Calculated properties

formula  space group  system  theory  remark  result
H interstitial near the interfaces of HfO$_2$ on SiO$_2$ on Si(110)  -  1.8 Å into the amorphous SiO2 from interface 1, the upper (110) face of Si against SiO2, bonded to 1 O at charge +1, bonded to 1 Hf + 1 Si at charge -1  DFT-r2SCAN  one site in one model; shallow levels aren't counted; its depth differs with its charge  ground-state charge state in the p-type limit (E$_F$ at the Si VBM) 1 e; thermodynamically stable charge state for E$_F$ at the Si CBM -1 e
[TiO(OH)$_4$]2- + C$_2$H$_5$NO$_2$ = [TiO(C$_2$H$_3$NO$_2$)(OH)$_2$]2- + 2 H$_2$O (aqueous)  -  ligand, in any protonation state: acetohydroxamate  LC-ωPBE-D3(BJ)/SMD//B3LYP-D4 with no outer waters  not checked against measurements, and ωB97M-V/SMD's mean absolute error on binding constants is 9.3 log units  decadic logarithm of K$_{eq}$ at 25 °C 8.5
amorphous In-Ga oxide (In:Ga = 1:1)  -  Ga atom (with a share of the trapped electrons; neighbours O at 1.84, 1.94, 2.06 and 2.21 Å; nearest metal In at 2.69 Å; 1.7 Å from the defect) at an O vacancy holding one H (charge -1; as H on metal; the missing O was bonded to 3 In and 1 Ga; nearest metals Ga at 1.7 Å, In at 2.0 Å, In at 2.4 Å, In at 2.7 Å and In at 2.9 Å)  LAK on r2SCAN geometries  such values missed their lab check; a learned potential made the glass; the structure isn't a minimum in HSE06; it may ionize in a larger cell; metals trap two of the electrons, and in HSE06 such forms are almost never as stable as charge +1  ⁷¹Ga NMR quadrupolar coupling parameter C_Q 22.4 MHz; η (EFG) 0.89
MoSi$_2$  I4/mmm  V_Mo–S complex, sulfur with 5 Si in its first coordination shell  RPBE on rescaled r2SCAN geometries  not checked against measurements  vacancy trapping energy of interstitial sulfur neglecting zero-point energy (positive when trapping is favorable) 4.55 eV; S–vacancy binding energy (relative to interstitial S, positive for attraction, with r2SCAN ZPE correction) 4.58 eV
amorphous ternary oxide containing gallium and zinc in a mole ratio of 1 to 2  -  O atom (bonded to 1 Ga and 3 Zn at 1.84 to 2.30 Å), defect-free, melt-quenched sample 3  r2SCAN with semicore states  such values missed their lab check; a learned potential made the glass  ¹⁷O QCC (C_Q) 3.27 MHz
H interstitial near the a-SiO$_2$/β-Ga$_2$O$_3$(010) interface  -  2.1 Å into the β-Ga2O3 from interface 2, bonded to 1 O at charge +1, bonded to 1 O at charge -1, Fermi level at the VBM of β-Ga2O3, against H2 molecules  DFT-r2SCAN  one site in one model; the H stays a proton, with its electrons on the stack's own atoms; not checked against measurements  formation energy of the -1 charge state 3.61 eV
ZrHfO$_4$  Pc  aluminum–tungsten complex ($\mathrm{Al_{Hf}}$–$\mathrm{W_{Hf}}$), chemically ordered alloy, most stable configuration at every charge state  DFT-HSE06  the supercell may bias an open shell's anisotropy; not checked against measurements  change in defect formation energy at -1.5% volumetric strain under hydrostatic deformation, charge state 0 -154 meV; change in defect formation energy at +1.5% volumetric strain under hydrostatic deformation, charge state 0 129 meV; E$_{form}$(ε$_{biax}$ = -2%) − E$_{form}$(ε$_{biax}$ = 0), (001) plane, q = 0 -304 meV; change in defect formation energy at -1% strain under uniaxial stress along [100], charge state 0 -6 meV; change in defect formation energy at +1% strain under uniaxial stress along [100], charge state 0 -18 meV
In-on-Al substitutional defect near the amorphous Al$_2$O$_3$/amorphous InGaZn$_4$O$_7$ heterointerface  -  4-coordinated site (all O) in amorphous Al$_2$O$_3$, 0.3 Å away from interface 2  HISS  one site in one model; shallow levels aren't counted  stable charge state across the a-InGaZn$_4$O$_7$ band gap 0.00 e